Simulation summary

| crystal | space group | method | theoretical electronic band gap [eV] |
|---|---|---|---|
| Ba$_5$(BO$_3$)$_3$(CN) | C222$_1$ | DFT (r2SCAN) | 3.85 |
| magnesium zinc fluoride (MgZn$_3$F$_8$) | Cm | DFT (r2SCAN) | 4.78 |
| quadruple perovskite AgCu$_3$V$_4$O$_{12}$ | - | DFT (r2SCAN) | 0.00 |
| RuC4O4F6 | P-1 | r²SCAN+rVV10 | 0.81 |